| crystal | space group | case | method | result |
|---|---|---|---|---|
| ZnTe | P6_422 | Fe_Zn center, 1 in 12 | HSE06 | a-axis lattice constant 4.313 Å; unit-cell edge length c 9.739 Å; mean distance between the dopant and its 4 nearest neighbours 2.713 Å; relative change in volume per atom 0.189 % |
| MgMoSe4 | P2/c | - | r2SCAN | a-axis lattice constant 5.873 Å; b 7.648 Å; unit-cell edge length c 6.293 Å; ρ 5.125 g/cc; average distance from each atom to its closest neighbor 2.456 Å; β angle of the conventional unit cell 90.17 ° |
| Sc2C3N6 | R-3c | Ge_C center, 1 in 12 | HSE06 | a-axis lattice constant 6.022 Å; unit-cell edge length c 29.19 Å; mean distance between the dopant and its 2 nearest neighbours 1.703 Å; relative change in volume per atom 1.635 % |
| rutile-type IrO2 | - | Pd_Ir center, 1 in 8 | r2SCAN | a-axis lattice constant 4.495 Å; unit-cell edge length c 3.159 Å; mean distance between the dopant and its 6 nearest neighbours 2.023 Å; relative change in volume per atom 0.279 % |
| HfTi3Al2C2 | P3m1 | - | r2SCAN | a-axis lattice constant 3.113 Å; unit-cell edge length c 13.88 Å |
| α-NiMoO4 | C2/m | Al_Ni center (site 1 of 2), 1 in 4 | r2SCAN | a-axis lattice constant 9.485 Å; b 8.609 Å; unit-cell edge length c 7.646 Å; mean distance between the dopant and its 6 nearest neighbours 1.924 Å; relative change in volume per atom -2.045 % |
| Rh3Si | I4/mcm | In_Si center, 1 in 8 | r2SCAN | a-axis lattice constant 5.185 Å; unit-cell edge length c 8.093 Å; mean distance between the dopant and its 8 nearest neighbours 2.664 Å; relative change in volume per atom 2.028 % |
| Ca2Ni4PAs3 | P-4m2 | S_P center, 1 in 4 | r2SCAN | a-axis lattice constant 4.097 Å; unit-cell edge length c 9.410 Å; mean distance between the dopant and its 4 nearest neighbours 2.355 Å; relative change in volume per atom 0.396 % |